Calculated properties

GeSi11 (space group C2), +2.25% shear strain between [100] and [010]
functional: HSE06@PBE
calculated minimum direct energy gap: 1.083 eV

In2Ga3Al3N8 (space group Pm, no. 6), ordered, space group Pm, 43% unlike pairs
functional: HSE06@PBE
calculated minimum direct energy gap: 2.156 eV

rock-salt SrSe (space group Fm-3m), +1% biaxial strain in the (001) plane
functional: GW (G0W0 from PBE)
calculated minimum direct energy gap: 4.139 eV
observed: unstrained SrSe (NaCl structure, Fm-3m): smallest direct gap = 4.47 eV (2 K, at X)

t-zirconium dioxide
functional: GW (G0W0 from PBE)
calculated minimum direct energy gap: 5.663 eV
observed: ZrO2 (tetragonal, P42/nmc): smallest direct gap = 5.87 eV (film, nanostructure, 5 nm layers in Al2O3 nanolaminate, Al2O3 absorption subtracted, optical transmission and reflection)

Sc2SeTe2 (space group R-3m, no. 166)
functional: TPSS
remark: doubtful: the gap is so narrow that the bands may be crossed or inverted
calculated minimum direct energy gap: 0.924 eV

Cs2Zn3N2S (space group P6/mmm)
functional: PBE
calculated minimum direct energy gap: 0.283 eV

GeSi2N4 (space group Pm)
functional: PBE
calculated minimum direct energy gap: 3.556 eV

AlB3N4 (space group P-43m, no. 215), uniaxial strain ∥ [111]: +4.5%
functional: GFN1-xTB (tight binding)
calculated minimum direct energy gap: 4.586 eV